{"compound": "gas-phase reaction InH3 → InH + H2", "method": "PBE0-D3(BJ)", "remark": "not checked against measurements", "heat of reaction at 298 K (ΔH, negative if exothermic) [kJ mol⁻¹]": 17.5, "reaction entropy at 298 K and 1 bar [J/(mol K)]": 109}
{"compound": "Sn(NMe2)4 adsorbed on α-cristobalite SiO2(101) with 2.4 OSiMe3 and 2.4 OH per nm²", "system": "coverage 0.61 per nm², intact", "method": "ωB97M-V//r2SCAN+rVV10", "remark": "not checked against measurements; one of several forms of this termination; at best metastable, as a reacted form is lower in r2SCAN+rVV10", "adsorption energy, negative when adsorption is favourable [eV]": -0.97}
{"compound": "gas-phase reaction HfI4 + Si(NH2)4 → Hf(NH2)I3 + SiI(NH2)3", "system": "second reactant: a molecular model of an amino group; surface modeled: silicon nitride", "method": "ωB97M-V//ωB97X-D3(BJ)", "remark": "not checked against measurements; the pair has a much lower bound form, so the molecule may stay on the site instead", "heat of reaction ΔH at 298 K [kJ mol⁻¹]": 34.0, "Gibbs free energy of the products relative to the reactants at 100 °C and 1 bar [kJ mol⁻¹]": 6.7, "Gibbs free energy of the products relative to the reactants at 200 °C and 1 bar [kJ mol⁻¹]": -1.1, "Gibbs free energy of the products relative to the reactants at 300 °C and 1 bar [kJ mol⁻¹]": -8.9, "Gibbs free energy of the products relative to the reactants at 400 °C and 1 bar [kJ mol⁻¹]": -16.8}
{"compound": "polar Pca2₁ orthorhombic HfO2", "system": "(001) film at -1% biaxial strain, single domain, axis 1 the long one and 3 along the polarization as counted from fluorite", "method": "r2SCAN", "remark": "not checked against measurements", "stiffness tensor element c11 [GPa]": 438, "stiffness tensor element c22 [GPa]": 427, "stiffness tensor element c33 [GPa]": 428, "stiffness tensor element c23 [GPa]": 144, "stiffness tensor element c13 [GPa]": 129, "stiffness tensor element c12 [GPa]": 177}
{"compound": "AlH(CH3)2* + TiF4* -> AlH(CH3)2F* + TiF3* on Al-terminated Al3Ti (110)", "method": "harmonic transition-state theory on r2SCAN+rVV10//rev-vdW-DF2", "remark": "the same calculation in rev-vdW-DF2 missed its lab check on barriers", "lg(kf/s⁻¹) at 200 °C, site-normalised, unit coverages": 2.4, "lg(kf/s⁻¹) at 300 °C, site-normalised, unit coverages": 4.4, "lg(kf/s⁻¹) at 400 °C, site-normalised, unit coverages": 5.8}
{"compound": "amorphous WO3, OH coverage 4.1 nm⁻² (native WOx model)", "system": "reaction Ru(tmm)(CO)3 → Ru(tmm)(CO)2* + CO (Ru(tmm)(CO)3 = tricarbonyl(trimethylenemethane)ruthenium) at a full inhibitor layer of acetic acid (bound by AcOH + OH* → C2H3O2* + H2O; 3.4 per nm²), less one molecule per cell,, 1.46 nm² cell", "method": "optB88-vdW//r2SCAN+rVV10", "remark": "not checked against measurements; from a constrained structure, not a true saddle; one patch of a glass that a learned potential made", "ETS relative to the separated reactants [eV]": 0.83, "Ea from the adsorbed state [eV]": 1.78, "ETS(inhibited) − ETS(uninhibited), each at its best site [eV]": 0.09}
{"compound": "gaseous FeCl", "system": "name: iron monochloride", "method": "r2SCAN-D4//ωB97X-D3(BJ)", "remark": "not checked against measurements", "vertical detachment energy of the anion [eV]": 1.73}
{"compound": "gallium mononitride", "system": "point defect Fe_Ga, charge 0, spin 5/2, about C3v symmetry, nucleus: Ga with 4 N at 1.95 Å, 3.18 Å from the atom with the most spin, mean of 3 alike", "method": "HSE06", "e²qQ/h for ⁶⁹Ga [MHz]": 2.20, "η": 0.47, "spin-up minus spin-down electron count in the atom's Voronoi cell [electrons]": 0.009, "spin-up minus spin-down s occupation in the atom's PAW sphere [electrons]": 0.001, "Np↑ − Np↓ in the atom's PAW sphere [electrons]": 0.005, "atomic d spin population ρd (PAW sphere) [electrons]": 0.003}
{"compound": "addition reaction RuO4 + CH3OH → RuO2(OHCH2O)(OH) in the gas phase", "method": "transition-state theory with Eckart tunneling on PW6B95-D3(BJ)//ωB97X-D3(BJ)", "remark": "not checked against measurements; spin-contaminated; may be far slower at low pressure", "log10 rate constant (cm3 molecule-1 s-1, 100 °C, high-P limit)": -21.3, "log10 rate constant (cm3 molecule-1 s-1, 200 °C, high-P limit)": -19.5, "log10 rate constant (cm3 molecule-1 s-1, 300 °C, high-P limit)": -18.3, "log10 rate constant (cm3 molecule-1 s-1, 400 °C, high-P limit)": -17.4}
{"compound": "the gas-phase dissociative electron attachment e⁻ + ZnEt(nPr) → ZnEt + nPr⁻", "method": "CCSD(T)//ωB97X-D3(BJ)", "remark": "not checked against measurements", "thermochemical reaction threshold ΔE(0 K) [eV]": 3.01}
{"compound": "amorphous InGaZnO_x (In/Ga/Zn molar ratio 2/1/1)", "system": "O atom (neighbours Ga at 1.83 Å (which has 3 O), Zn at 1.93 Å (4 O), Zn at 1.99 Å (5 O); 2.6 Å from the defect) at an O vacancy holding one H (charge -1; as H on metal; the missing O was bonded to 2 In and 1 Ga; nearest metals In at 1.9 Å, Ga at 2.1 Å, In at 2.3 Å, Zn at 2.7 Å and Zn at 3.2 Å)", "method": "HSE06 ΔSCF on r2SCAN geometries", "remark": "not checked against measurements; a learned potential made the glass; it may ionize in a larger cell; metals trap two of the electrons, and in HSE06 such forms are almost never as stable as charge +1; without the cell's charged background, about 0.2 eV higher per unit of positive charge", "O 1s core-level shift (CLS) from the mean O binding energy in the pristine film [eV]": -0.29}
{"compound": "vapor-phase ligand metathesis of MoOF4 with AlH3 giving MoH(O)F3 and AlH2F", "method": "PBE0-D3(BJ)//ωB97X-D3(BJ)", "remark": "not checked against measurements", "heat of reaction ΔH at 298 K [kJ mol⁻¹]": -72.4}
{"compound": "4H-carborundum", "system": "point defect Ni_i, 4H polytype, charge +2, spin 1, about C3v symmetry, nucleus: Si with 4 C at 1.85 to 1.94 Å and 1 Ni at 2.56 Å, 2.56 Å from the atom with the most spin, mean of 3 alike", "method": "HSE06", "remark": "the isotropic part lacks core polarization", "smallest-magnitude principal value of the ²⁹Si hyperfine tensor [MHz]": -2.56, "²⁹Si A-tensor principal component of second-largest magnitude [MHz]": -2.94, "²⁹Si principal hyperfine coupling constant of largest magnitude [MHz]": -5.64}
{"compound": "hydroxylated monoclinic ZrO2(-111), with 4.5 bridging OH per nm², after replacing 4.5 OH per nm² by Cl", "system": "reaction OH(surface) + 1/2 Cl2(g) → Cl(surface) + 1/2 O2(g) + 1/2 H2(g), 1.33 nm² cell", "method": "r2SCAN+rVV10", "remark": "not checked against measurements", "mean differential reaction energy over the range from zero to this coverage [eV]": 1.17}
{"compound": "metallic silver", "space_group": "Fm-3m", "system": "in shear on (110) along [1-10], other stresses relaxed", "method": "r2SCAN", "bond length d of the most stretched Ag–Ag pair at a shear strain of 14% [Å]": 3.038, "bond length d of the most stretched Ag–Ag pair at a shear strain of 17.5% [Å]": 3.078, "bond length d of the most stretched Ag–Ag pair at a shear strain of 21% [Å]": 3.120}
{"compound": "isolated neutral Ni–Sn diatomic system", "system": "lowest electronic state found, relative to the separate atoms", "method": "scalar-relativistic r2SCAN", "remark": "not checked against measurements", "interatomic potential at 0.3 Å [eV]": 8730.2, "interatomic potential at 0.35 Å [eV]": 5874.5, "interatomic potential at 0.4 Å [eV]": 4095.9, "interatomic potential at 0.45 Å [eV]": 2953.5, "interatomic potential at 0.5 Å [eV]": 2116.3, "interatomic potential at 0.6 Å [eV]": 1120.1}
{"compound": "isolated neutral Na–Te diatomic system", "system": "lowest electronic state found, relative to the separate atoms", "method": "scalar-relativistic r2SCAN", "remark": "not checked against measurements", "interatomic potential at 2.2 Å [eV]": -0.712, "interatomic potential at 2.4 Å [eV]": -1.678}
{"compound": "AlCp adsorbed on Al-terminated γ-TiAl(110)", "method": "r2SCAN+rVV10//rev-vdW-DF2", "remark": "the same calculation in rev-vdW-DF2 missed its lab check on binding energies; the slab's lower magnetic state isn't used", "free energy of adsorption with harmonic vibrational contributions at 200 °C and 10 Pa [eV]": -1.23, "free energy of adsorption with harmonic vibrational contributions at 300 °C and 10 Pa [eV]": -0.99, "free energy of adsorption with harmonic vibrational contributions at 400 °C and 10 Pa [eV]": -0.75}
{"compound": "Si(nPr)(OMe)3 adsorbed on amorphous Si2N2O with 1.7 NH2, 3.4 OH and 3.4 NH per nm²", "system": "coverage 0.85 per nm², intact", "method": "r2SCAN+rVV10", "remark": "one small patch, and a learned potential made the glass; the surface is metastable, as it has a lower form", "surface deformation energy [eV]": 0.20, "distortion energy of the adsorbate, E_dist,ads [eV]": 0.10, "interaction energy (E_int) of the distorted fragments, adsorbate and surface [eV]": -1.19, "nonlocal correlation contribution to the adsorption energy (dispersion) [eV]": -0.49}
{"compound": "beta-trisilicon tetranitride", "system": "point defect Ag_Si, net spin 4 μB at charge +1 and 3 μB at charge 0", "method": "r2SCAN", "remark": "the spin is unsure; one charge would lose its carrier to a band; such values missed their lab check", "effective harmonic phonon energy of the q = +1 potential energy curve in the +1/0 configuration coordinate diagram [meV]": 24, "lattice relaxation energy in charge state 0, starting from the relaxed structure of charge state +1 [eV]": 0.31, "Huang–Rhys factor in charge state 0, starting from the geometry of charge state +1": 4.9, "effective harmonic phonon energy of the q = 0 potential energy curve in the +1/0 configuration coordinate diagram [meV]": 32, "PL FWHM (0 K, electron capture, initial charge +1) [eV]": 0.42}
{"compound": "W (110), bare", "system": "MoCl5 adsorbed on a full inhibitor layer of butanoic acid (bound by nPrCOOH → C4H7O* + O* + ½ H2; 4.0 per nm²), less one molecule per cell,, 1.48 nm² cell", "method": "r2SCAN+rVV10", "remark": "not checked against measurements", "molecular adsorption energy, E(surface + molecule) − E(surface) − E(molecule) [eV]": -3.51}
{"compound": "gas-phase reaction SiCl(CH3)3 + Si(NH2)(OSiH3)3 → Si(CH3)3(NHSi(OSiH3)3) + HCl", "system": "second reactant: a molecular model of an amino group on oxide; surface modeled: silicon oxynitride", "method": "transition-state theory with Eckart tunneling on PW6B95-D3(BJ)//ωB97X-D3(BJ)", "remark": "not checked against measurements", "log10 rate constant (cm3 molecule-1 s-1, 100 °C, high-P limit)": -28.0, "log10 rate constant (cm3 molecule-1 s-1, 200 °C, high-P limit)": -25.8, "log10 rate constant (cm3 molecule-1 s-1, 300 °C, high-P limit)": -24.4, "log10 rate constant (cm3 molecule-1 s-1, 400 °C, high-P limit)": -23.3}
{"compound": "cobalt monosilicide", "space_group": "P2_13", "system": "suspended (100)-oriented film, 0.44 nm in thickness,, 8 atomic layers, both faces Co/Si-terminated and cut 1.32 Å above the next Co/Si layer, 300 K, current along the less conductive in-plane <100> axis", "method": "RPBE on rescaled r2SCAN geometries", "remark": "not checked against measurements; functionals differ widely on its moments", "conductance per unit width in the ballistic limit (Fermi energy shifted by -0.2 eV) [G₀/nm]": 1.92, "conductance per unit width in the ballistic limit (Fermi energy shifted by -0.1 eV) [G₀/nm]": 2.42, "conductance per unit width in the ballistic limit (Fermi energy shifted by +0.1 eV) [G₀/nm]": 2.72, "conductance per unit width in the ballistic limit (Fermi energy shifted by +0.2 eV) [G₀/nm]": 2.07}
{"compound": "LiRhIn2", "space_group": "Fm-3m", "system": "averaged over orientations, single crystal with fully diffuse surfaces", "method": "r2SCAN with spin–orbit coupling + a Boltzmann size-effect model", "remark": "not checked against measurements; its bulk resistivity comes from a calculation that missed its lab check", "electrical resistivity as a 5 nm thin film at 295 K [μΩ cm]": 17.9, "electrical resistivity as a 10 nm thin film at 295 K [μΩ cm]": 13.5, "electrical resistivity as a 20 nm thin film at 295 K [μΩ cm]": 11.2, "electrical resistivity as a 50 nm thin film at 295 K [μΩ cm]": 9.76}